Computed values

CaSeO4 (Ima2) by r2SCAN => formation energy -1.4 eV per atom [measured: CaSeO4 (phase not stated): formation enthalpy = -1.9171 eV/atom (298 K)]
tetragonal Mo₅Si₃ (I4/mcm, no. 140), (211) facet by r2SCAN => surface energy 2.5 J/m²
WN₂O₇ (P2₁, no. 4) by r²SCAN+rVV10 => formation energy -1.0 eV per atom
La₂Mn₃Ni₄Ga₃ (P6/mmm, no. 191), (101̄0) facet by r2SCAN => surface energy 1.3 J/m²